[r²SCAN+rVV10] layered hexagonal phase of GaN with a lutetium cation fraction of 33.3%, constrained to stay flat, epitaxially strained to the (0001) plane of the wurtzite phase at -2% biaxial strain, single Ga32Lu16N48 SQS: effective coordination number of Ga = 3.1, average first-shell bond length of Ga = 1.855 Å, effective coordination number of Lu = 4.1, average first-shell bond length of Lu = 2.140 Å, effective coordination number of N = 2.9, average first-shell bond length of N = 1.906 Å
[r²SCAN+rVV10] rock salt GaN with Zn on 12.5% of the cation sites and W on 4.17% of the cation sites, stress-free, one quasi-random Ga40Zn6W2N48 cell: effective coordination number of Ga = 5.8, average first-shell bond length of Ga = 2.104 Å, effective coordination number of Zn = 5.8, average first-shell bond length of Zn = 2.184 Å, effective coordination number of W = 5.0, average first-shell bond length of W = 1.987 Å
[r²SCAN+rVV10] cubic rocksalt (B1) GaN with 8.33% chromium substitution on the cation sublattice, 0 GPa, Ga44Cr4N48 quasirandom supercell, single configuration (remark: an electronic state is unsure): effective coordination number of Ga = 6.0, average first-shell bond length of Ga = 2.104 Å, effective coordination number of Cr = 6.0, average first-shell bond length of Cr = 2.101 Å, effective coordination number of N = 6.0, average first-shell bond length of N = 2.103 Å
[r²SCAN+rVV10] layered hexagonal phase of GaN with a chromium cation fraction of 25%, constrained to stay flat, 0 GPa, Ga36Cr12N48 quasirandom supercell, single configuration (remark: an electronic state is unsure): effective coordination number of Ga = 4.1, average first-shell bond length of Ga = 1.977 Å, effective coordination number of Cr = 4.7, average first-shell bond length of Cr = 2.023 Å, effective coordination number of N = 4.2, average first-shell bond length of N = 1.990 Å
[r²SCAN+rVV10] layered hexagonal GaN alloyed with Be and Ge (4.17% and 4.17% of the cation sublattice, respectively), flat layers imposed, 0 GPa, Ga44Be2Ge2N48 quasirandom supercell, single configuration: effective coordination number of Ga = 3.5, average first-shell bond length of Ga = 1.928 Å, effective coordination number of Be = 3.0, average first-shell bond length of Be = 1.730 Å, effective coordination number of Ge = 3.6, average first-shell bond length of Ge = 1.878 Å